Simulation summary

Calculations on the reaction MoO2Cl2 → MoO2Cl* + Cl* at a full inhibitor layer of benzotriazole (bound by benzotriazole → C6H5N3*; 2.0 per nm²) on Mo (110), bare (1.54 nm² cell) with rev-vdW-DF2//r2SCAN+rVV10 (remark: not checked against measurements; the inhibitors move aside, over an unknown barrier) yield an energy of the adsorbed products relative to the separated reactants of -2.47 eV. Calculations on the reaction [C4H7O]* + HfI4 → I* + [C4H7O]HfI3* at a full inhibitor layer of butanal (bound by butanal → C4H7O* + ½ H2; 4.0 per nm²) on bare W(110) (1.48 nm² cell) with r2SCAN+rVV10 (remark: not checked against measurements; a product has no bond to the surface, and might desorb) yield an energy of the adsorbed products relative to the separated reactants of -0.84 eV. With RPBE//rev-vdW-DF2, we obtain for the reaction CF2C(O)CHC(CF)O* → CC(O)CHC(CF2)O* + F* on Cu(111) (remark: not checked against measurements) a surface reaction energy ΔE, each adsorbate in its own cell of -0.17 eV. With RPBE//r2SCAN+rVV10, we obtain for the reaction Si2H6(g) → SiH3* + SiH3* (dissociative adsorption) at the two atoms of one dimer (bare As and bare As) on clean (001) surface of GaAs in the c(4×4)β structure (the dimer is the middle one of its block, 1.28 nm² cell) (remark: not checked against measurements; other bonds change too) an E_rxn (product vs. separated reactants) of 1.27 eV. With rev-vdW-DF2, we obtain for SiCl2I* → SiCl2* + I* on the Si-terminated NbSi2(10-12) surface (remark: not checked against measurements) a surface reaction energy ΔE, each adsorbate in its own cell of -0.42 eV. Calculations on the elementary step Ta(NH3)Cl2* → Ta(NH3)Cl* + Cl* on the N-terminated (10-11) surface of ε-phase TaN with rev-vdW-DF2 (remark: this method puts whole depositions too far uphill) yield a surface reaction energy ΔE, each adsorbate in its own cell of -0.34 eV. Calculations on CH3CNCH* + O* -> CH2CNCH* + OH* on Ir (111) with optB88-vdW//rev-vdW-DF2 (remark: not checked against measurements) yield a surface reaction energy ΔE, each adsorbate in its own cell of 0.25 eV. With rev-vdW-DF2, we obtain for the fragmentation of adsorbed Al(CH3CH(CH2)CH3)3 into surface-bound Al(CH3CH(CH2)CH3)2 and CH3CH(CH2)CH3 species on the (111) face of Al3Sc terminated by aluminum and scandium (remark: this method puts whole depositions too far uphill) a surface reaction energy ΔE, each adsorbate in its own cell of -0.43 eV. With HSE06-D3(BJ)//r2SCAN+rVV10, we obtain for the reaction NH2* → NH* + H* (decomposition of an adsorbed fragment; the group's H moves to a surface C atom that is bonded to its site) at two bonded surface atoms (Si-NH2 and bare C) on otherwise H-covered 4H-SiC(11-20) (1.07 nm² cell) (remark: not checked against measurements) a reaction energy, E(products) − E(reactants) of 0.41 eV. Calculations on the reaction Ru(Me-amd)2(CO)2* → Ru(Me-amd)(CO)2* + Me-amd* on Ru(10-11) (Me-amd: N,N'-dimethylacetamidinate) with RPBE//rev-vdW-DF2 (remark: this method puts whole depositions too far uphill) yield a surface reaction energy ΔE, each adsorbate in its own cell of -1.43 eV. Calculations on the reaction cyclo[CCHCHCHCH]* → CHCHCHCHC* on Si-terminated tetragonal MoSi2(112) with RPBE//rev-vdW-DF2 (remark: not checked against measurements; the surface itself rearranges) yield a surface reaction energy ΔE, each adsorbate in its own cell of -0.12 eV. With RPBE//rev-vdW-DF2, we obtain for the reaction SiBr2* → SiBr* + Br* on Si-terminated Mo3Si(110) (remark: not checked against measurements) a surface reaction energy ΔE, each adsorbate in its own cell of -0.13 eV. Calculations on the reaction CH3N* → CH2N* + H* on Si-terminated NiSi2(111) with rev-vdW-DF2 (remark: not checked against measurements) yield a surface reaction energy ΔE, each adsorbate in its own cell of 0.00 eV. Calculations on the dissociation of RhO(chd)* into RhO* and chd* on Rh(111) (chd: 1,3-cyclohexadiene) with r2SCAN+rVV10//rev-vdW-DF2 (remark: this method puts whole depositions too far uphill; the slab's lower magnetic state isn't used) yield a surface reaction energy ΔE, each adsorbate in its own cell of 0.21 eV. With optB88-vdW//r2SCAN+rVV10, we obtain for the reaction SiMe3(NMe2) → SiMe3* + NMe2* (SiMe3(NMe2) = (dimethylamino)trimethylsilane) on amorphous InGaZnO4 with 6.9 OH/nm² (1.16 nm² cell) (remark: not checked against measurements; one patch of a glass that a learned potential made; the slab has a lower form) an energy of the adsorbed products relative to the separated reactants of -1.70 eV. Calculations on the reaction N-H* + HfCl4 → N-HfCl3* + HCl at a full inhibitor layer of butanal (bound by butanal → C4H8O*; 0.9 per nm²) on amorphous Si3N4 with 4.3×10¹⁴ cm⁻² NH2 and 4.3×10¹⁴ cm⁻² NH (1.16 nm² cell) with ωB97M-V//r2SCAN+rVV10 (remark: not checked against measurements; its edge-sharing tetrahedra may be unusually reactive; one patch of a glass that a learned potential made; the slab has a lower form) yield an energy of the adsorbed products relative to the separated reactants of -1.29 eV and an E(separated products) − E(separated reactants) of -0.97 eV.